Calculated properties

compound & symmetry & theory & remark & vacancy resistivity per at.% of Ni in excess of stoichiometry, dilute limit, for vacant Si sites [μΩ·cm] \\
\hline
nickel disilicide & Fm$\bar{3}$m & RPBE + defect scattering theory & not checked against measurements; this defect holds the excess only below a site fraction of about 1e-04 at 400 °C; the real crystal may never be dilute in its defects & 35.1 \\